r²SCAN run on Cd2HgSeTe2 [Imm2] finished: lattice parameter along the a axis = 4.568 angstrom, unit-cell edge length b = 4.568 angstrom, unit-cell parameter c = 19.12 angstrom, density ρ = 6.322 g cm⁻³, average nearest-neighbour interatomic distance = 2.762 angstrom